First-principles data

1. Ca2Rh2Ga3Sn in Cm, monoclinic, (001) surface plane, outermost layer Ga, subsurface Rh and, on the other side, outermost layer Sn, subsurface CaRh: r²SCAN avg. surface energy γs 1.08 J m-2, average of the principal surface stresses (mean of both faces, tension positive) 0.9 N/m
2. Ru4Al13 in C2/m, monoclinic, (001) surface plane, outermost layer a half-occupied layer of Al, subsurface Al and, on the other side, outermost layer a half-occupied layer of Al, subsurface 4 Al: r²SCAN avg. surface energy γs 1.72 J m-2, average of the principal surface stresses (mean of both faces, tension positive) 2.2 N/m
3. ytterbium dirhodium disilicide in I4/mmm, tetragonal, (101) surface plane, outermost layer Rh, subsurface Si and, on the other side, outermost layer Yb, subsurface Rh: r²SCAN avg. surface energy γs 2.00 J m-2, average of the principal surface stresses (mean of both faces, tension positive) 0.8 N/m
4. Ni3S4 in Fd-3m, (100) surface, ending in Ni over Ni2S4 and, on the other side, ending in Ni2S4 over Ni: r²SCAN avg. surface energy γs 0.64 J m-2, average of the principal surface stresses (mean of both faces, tension positive) 0.7 N/m
5. Ca3CoIrO6 in R-3c, rhombohedral, (10-11) surface plane, outermost layer O, subsurface CaCo and, on the other side, outermost layer Ca, subsurface O: r²SCAN avg. surface energy γs 1.24 J m-2, average of the principal surface stresses (mean of both faces, tension positive) 1.1 N/m
6. Y10Sn3Sb3 in P-62m, hexagonal, (10-11) surface plane, outermost layer a half-occupied layer of Y, subsurface Sb and, on the other side, outermost layer a half-occupied layer of Y, subsurface Sn: r²SCAN avg. surface energy γs 1.18 J m-2, average of the principal surface stresses (mean of both faces, tension positive) 1.1 N/m
7. V3Sn in Pm-3n, (100) surface, ending in V over V2Sn and, on the other side, ending in V2Sn over V: r²SCAN avg. surface energy γs 1.95 J m-2, average of the principal surface stresses (mean of both faces, tension positive) 1.3 N/m
8. Ga2VO4 in Imma, orthorhombic, (011) surface plane, outermost layer Ga, subsurface Ga and O and, on the other side, outermost layer Ga, subsurface O: r²SCAN avg. surface energy γs 0.88 J m-2, average of the principal surface stresses (mean of both faces, tension positive) -0.6 N/m
9. CoPd7 in I4/mmm, tetragonal, (101) surface plane, outermost layer Pd, subsurface Pd, Pd, Pd, Pd, Pd and Co and, on the other side, outermost layer Pd, subsurface Co: r²SCAN avg. surface energy γs 1.87 J m-2, average of the principal surface stresses (mean of both faces, tension positive) 2.0 N/m
10. C2H5CuINS in P31c, trigonal, (11-20) surface plane, outermost layer Cu, subsurface Cu and I and, on the other side, outermost layer H, subsurface 2 H: r2SCAN+rVV10 avg. surface energy γs 0.26 J m-2, occupied surface-state level above the bulk VBM 0.37 eV, average of the principal surface stresses (mean of both faces, tension positive) 0.0 N/m
11. Co13Ga3 in Amm2, orthorhombic, (111) surface plane, outermost layer Co7Ga, subsurface Co6Ga2 and, on the other side, outermost layer Co6Ga2, subsurface Co7Ga: r²SCAN avg. surface energy γs 1.93 J m-2, average of the principal surface stresses (mean of both faces, tension positive) 3.5 N/m
12. ordered HgSe0.5S0.5 in I-42d, tetragonal, (101) surface plane, outermost layer a half-occupied layer of Se, subsurface Hg: r2SCAN+rVV10 avg. surface energy γs 0.39 J m-2, average of the principal surface stresses (mean of both faces, tension positive) 0.1 N/m
13. PdAsSe in P213, cubic, (210) surface plane, outermost layer As, subsurface a half-occupied layer of Pd, Se, Se and Se and, on the other side, outermost layer Se, subsurface a half-occupied layer of Pd and As: r²SCAN avg. surface energy γs 0.72 J m-2, average of the principal surface stresses (mean of both faces, tension positive) 1.3 N/m
14. Sn2P2S6 in Pc, (011) surface, ending in half a plane of Sn over S: r²SCAN avg. surface energy γs 0.12 J m-2, average of the principal surface stresses (mean of both faces, tension positive) 0.1 N/m
15. La2Mg4PtAg in Amm2, orthorhombic, (100) surface plane, outermost layer a half-occupied layer of Mg, subsurface Mg and LaPt and, on the other side, outermost layer a half-occupied layer of Mg, subsurface LaAg: r²SCAN avg. surface energy γs 0.99 J m-2, average of the principal surface stresses (mean of both faces, tension positive) 0.6 N/m
16. Ti3CN2 in Immm, orthorhombic, (011) surface plane, outermost layer N, subsurface Ti and N and, on the other side, outermost layer Ti, subsurface C: r²SCAN avg. surface energy γs 2.81 J m-2, average of the principal surface stresses (mean of both faces, tension positive) 0.8 N/m
17. Ti4VIn3 in P4/mmm, tetragonal, (001) surface plane, outermost layer Ti, subsurface V and, on the other side, outermost layer In, subsurface Ti, In, Ti and In: r²SCAN avg. surface energy γs 1.49 J m-2, average of the principal surface stresses (mean of both faces, tension positive) 2.4 N/m
18. K6Co2O5 in P42/mnm, tetragonal, (110) surface plane, outermost layer K6Co2O6, subsurface K and, on the other side, outermost layer K, subsurface CoO2: r2SCAN+U (remark: The ionisation energy lies outside the usual range, so it may be wrong) avg. surface energy γs 0.39 J m-2, occupied surface-state level above the bulk VBM 0.24 eV, energy of the lowest unoccupied surface state below the CBM 1.13 eV, average of the principal surface stresses (mean of both faces, tension positive) 0.5 N/m
19. ordered Sr0.05Ca0.95 in P4/mmm, tetragonal, (001) surface plane, outermost layer 2 Ca, subsurface 2 Ca, 2 Ca, 2 Ca, 2 Ca, 2 Ca, 2 Ca, 2 Ca and SrCa and, on the other side, outermost layer 2 Ca, subsurface SrCa: r²SCAN avg. surface energy γs 0.49 J m-2, average of the principal surface stresses (mean of both faces, tension positive) 0.3 N/m
20. CuGeAsSe in R3m, (10-11) surface, ending in half a plane of Cu over As and, on the other side, ending in half a plane of Cu over Se: r²SCAN avg. surface energy γs 0.70 J m-2, average of the principal surface stresses (mean of both faces, tension positive) 0.8 N/m
21. Ba5P9 in Fdd2, (111) surface, ending in Ba over P, P, P and Ba and, on the other side, ending in Ba over BaP: r2SCAN+rVV10 avg. surface energy γs 0.77 J m-2, average of the principal surface stresses (mean of both faces, tension positive) 0.3 N/m
22. NiRu3Al4 in Pmmm, orthorhombic, (001) surface plane, outermost layer RuAl, subsurface Al and, on the other side, outermost layer Al, subsurface Ru: r²SCAN avg. surface energy γs 2.44 J m-2, average of the principal surface stresses (mean of both faces, tension positive) 3.0 N/m
23. TiMo5Si2 in P-4m2, (100) surface, ending in half a plane of Mo over TiMoSi and, on the other side, ending in half a plane of Mo over Mo2Si: r²SCAN avg. surface energy γs 2.85 J m-2, average of the principal surface stresses (mean of both faces, tension positive) 2.3 N/m
24. NpPd3 in Pm-3m, cubic, (110) surface plane, outermost layer 2 Pd, subsurface NpPd and, on the other side, outermost layer NpPd, subsurface 2 Pd: r²SCAN avg. surface energy γs 1.69 J m-2, average of the principal surface stresses (mean of both faces, tension positive) 1.9 N/m